First-principles data

## Si2 Ti1 (space group Fddd), random substitution of titanium by magnesium, 6.2 defects per 100 lattice sites, i.e. 19% of the Ti sublattice, static lattice, directionally averaged
LDA + Kubo-Greenwood on PBEsol geometries results
ρ0: 106 micro-ohm cm
residual resistivity per unit defect concentration: 17 μΩ cm per % of sites

## Al3Sc (space group Pm-3m), randomly placed Mg atoms on Al sites, 2.9 per 100 lattice sites, or 4% of the Al sites, atoms at rest, averaged over directions
r²SCAN + Kubo-Greenwood on PBEsol geometries results
remark: the extrapolation to zero broadening is over 20% unsure
ρ0: 4.0 micro-ohm cm
residual resistivity per unit defect concentration: 1.4 μΩ cm per % of sites

## W (space group Im-3m), random substitution of tungsten by iodine, N_defects/N_sites = 6.0/100, static ions, directional average
r²SCAN + Kubo-Greenwood on PBEsol geometries results
remark: spin-orbit coupling, which is left out, would probably raise it
ρ0: 60.6 micro-ohm cm
residual resistivity per unit defect concentration: 10 μΩ cm per % of sites

## NiSi (space group Pnma), randomly placed Cl atoms on Si sites, 12.0 per 100 lattice sites, or 24% of the Si sites, atoms at rest, averaged over directions
LDA + Kubo-Greenwood on PBEsol geometries results
remark: a cell changed shape, which a film might not allow
ρ0: 189 micro-ohm cm
residual resistivity per unit defect concentration: 16 μΩ cm per % of sites

## non-crystalline Ti54Si36C10, liquid-quenched, without atomic vibrations
PBEsol + Kubo-Greenwood results
remark: the same calculation in r2SCAN missed its lab check on glasses; some light atoms bonded to each other; a learned potential made the glass
ρ_res: 203 micro-ohm cm

## C1 W1 (space group P-6m2), random substitution of tungsten by copper, 11.8 defects per 100 lattice sites, i.e. 24% of the W sublattice, static lattice, directionally averaged
LDA + Kubo-Greenwood on PBEsol geometries results
ρ0: 254 micro-ohm cm
residual resistivity per unit defect concentration: 22 μΩ cm per % of sites

## Al1 Y1 (space group Cmcm), random substitution of yttrium by aluminum, 6.2 defects per 100 lattice sites, i.e. 12% of the Y sublattice, static lattice, directionally averaged
LDA + Kubo-Greenwood on PBEsol geometries results
remark: even the perfect host changes shape in PBEsol, so it may not keep this structure; the lattice partly rebuilt itself on relaxing; a cell changed shape, which a film might not allow
ρ0: 139 micro-ohm cm
residual resistivity per unit defect concentration: 22 μΩ cm per % of sites

## Ru (space group P63/mmc), random substitution of ruthenium by copper, N_defects/N_sites = 3.1/100, static ions, directional average
PBEsol + Kubo-Greenwood results
ρ0: 13.0 micro-ohm cm
residual resistivity per unit defect concentration: 4.2 μΩ cm per % of sites

## Ta (space group Im-3m), random substitution of tantalum by argon, N_defects/N_sites = 6.0/100, static ions, directional average
PBEsol + Kubo-Greenwood results
remark: many defects may have changed form on relaxing
ρ0: 44.3 micro-ohm cm
residual resistivity per unit defect concentration: 7.4 μΩ cm per % of sites

## Cu (space group Fm-3m), random substitution of copper by chlorine, N_defects/N_sites = 5.8/100, static ions, directional average
PBEsol + Kubo-Greenwood results
ρ0: 51.2 micro-ohm cm
residual resistivity per unit defect concentration: 8.9 μΩ cm per % of sites

## amorphous Ti45W30N25, melt-quenched, atoms at rest
PBEsol + Kubo-Greenwood results
remark: the same calculation in r2SCAN missed its lab check on glasses; its elements have begun to separate, so it may depend on the cell's size; a learned potential made the glass
ρ_res: 173 micro-ohm cm

## amorphous Ti36Si54O10, melt-quenched, atoms at rest
PBEsol + Kubo-Greenwood results
remark: the same calculation in r2SCAN missed its lab check on glasses; glasses richer in Si come out far too low; not fully relaxed; a learned potential made the glass
ρ_res: 188 micro-ohm cm

## Mo (space group Im-3m), random substitution of molybdenum by titanium, N_defects/N_sites = 6.0/100, static ions, directional average
PBEsol + Kubo-Greenwood results
ρ0: 4.8 micro-ohm cm
residual resistivity per unit defect concentration: 0.80 μΩ cm per % of sites

## non-crystalline Ni72Al18N10, melt-quenched, FM starting moments, ions held fixed, spin-resolved conductivities summed
r²SCAN + Kubo-Greenwood on PBEsol geometries results
remark: the same calculation in PBEsol missed its lab check on glasses; spin mixing could raise it; this functional tends to overestimate metals' moments; a learned potential made the glass
ρ_res: 131 micro-ohm cm

## Hf1 N1 (space group Fm-3m), random substitution of hafnium by copper, 2.9 defects per 100 lattice sites, i.e. 6% of the Hf sublattice, static lattice, directionally averaged
PBEsol + Kubo-Greenwood results
remark: over 15% unsure, as the sampled cells differ
ρ0: 14.6 micro-ohm cm
residual resistivity per unit defect concentration: 5.1 μΩ cm per % of sites

## Ni1 Si2 (space group Fm-3m), random substitution of nickel by platinum, 2.9 defects per 100 lattice sites, i.e. 9% of the Ni sublattice, static lattice, directionally averaged
r²SCAN + Kubo-Greenwood on PBEsol geometries results
remark: the extrapolation to zero broadening is over 20% unsure
ρ0: 15.1 micro-ohm cm
residual resistivity per unit defect concentration: 5.2 μΩ cm per % of sites

## non-crystalline Ti60Si15N25, liquid-quenched, without atomic vibrations
PBEsol + Kubo-Greenwood results
remark: the same calculation in r2SCAN missed its lab check on glasses; quenched so fast that a real film may be bonded otherwise; a learned potential made the glass
ρ_res: 213 micro-ohm cm